Computed values

When Hg4SSeTe2 (No. 156) is calculated with DFT-r2SCAN, the E_form is -0.19 eV/atom.
We ran PBEsol+D3 on Ga2Al2P3Sb (P3m1) (remark: doubtful: it includes the strain energy of another functional's geometry) and found that its E_form is -0.34 eV/atom.
We ran DFT-HSE06 on the Zr-Ag-Ga compound ZrAgGa2 (No. 123) and found that its E_form is -0.44 eV/atom.
When the Mo-Ag-Ni compound MoAgNi2 (No. 119) is calculated with MACE-MPA-0 (machine-learned potential), the E_form is 0.35 eV/atom.
We ran DFT-HSE06 on the calcium yttrium indium nitride CaY2InN (No. 123) and found that its E_form is -1.04 eV/atom.
We ran DFT-HSE06 on Hf2IrSi2 (Immm) and found that its E_form is -1.05 eV/atom.
We ran DFT-PBEsol on As3SbY4 (No. 65) and found that its E_form is -1.47 eV/atom.
When the gallium aluminum selenide GaAlSe3 (No. 9) is calculated with DFT-PBEsol, the E_form is -0.68 eV/atom.
When Ba2SnGe (Amm2) is calculated with r2SCAN+SOC (remark: doubtful: it includes the strain energy of another functional's geometry), the E_form is -0.77 eV/atom.
We ran DFT-r2SCAN on the scandium gallium nitride Sc4GaN5 (No. 12) and found that its E_form is -1.76 eV/atom.
When Sr4ZnIn (P4/mmm) is calculated with DFT-PBEsol, the E_form is -0.22 eV/atom.
We ran RPA@r2SCAN on GeS4Se4Si3 (No. 1) and found that its E_form is -0.60 eV/atom.